r²SCAN molecular dynamics predicts that one impact of a neutral 25 eV Xe atom on F/Si(100) at a coverage of 13.5 atoms/nm² (starting from the clean p(2×2) buckled-dimer surface) (normal incidence, aimed 0.1 Å from the highest Si atom, on a line passing 1.30 Å from an F 0.8 Å above the top and 1.50 Å from an F 0.6 Å above the top, slab at 0 K) (remark: one trajectory, not a mean) has a closest approach of the projectile to any F atom of 2.20 Å, a closest approach of the projectile to any Si atom of 1.96 Å, a greatest recoil energy of any of the slab's Si atoms of 5.99 eV and a greatest recoil energy of any of the slab's F atoms of 2.72 eV.
RPBE gives a single Re adatom on Ir(100) (remark: the same calculation in r2SCAN+rVV10 missed its lab check on barriers) a hopping diffusion barrier in the easiest direction of 1.491 eV and a barrier for exchange with a surface atom of 0.656 eV.
DD-PBE0 on HSE06 geometries gives carbon on the oxygen site next to an oxygen monovacancy in ordered Hf0.5Zr0.5O2 (space group Pc, no. 7) (polar orthorhombic phase, Hf and Zr in alternate (001) planes, charge -1, spin 1/2, on the O site with 1 Hf and 2 Zr at a mean 2.11 Å and the O site with 2 Hf and 2 Zr at a mean 2.19 Å, about C1 symmetry, nucleus: Hf with 6 O at 2.09 to 2.29 Å and 1 C at 2.15 Å, 6.35 Å from the atom with the most spin) (remark: this charge is never the stable one) a net spin on the atom (in its Voronoi cell) of 0.018 electrons.
DD-PBE0 on HSE06 geometries predicts that N on O's site next to Y on Hf's site in HfSiO4 (space group I41/amd) (charge 0, spin 1, about Cs symmetry, nucleus: O with 1 Si at 1.58 Å, 1 Hf at 2.13 Å and 1 Y at 2.38 Å, 2.61 Å from the atom with the most spin) has an isotropic ¹⁷O hyperfine coupling a of -2.95 MHz, an axial ¹⁷O hyperfine coupling b (A∥ = a + 2b) of -2.66 MHz, a quadrupole coupling eQVzz/h of ¹⁷O of -3.16 MHz and a net spin on the atom (in its Voronoi cell) of 0.040 electrons.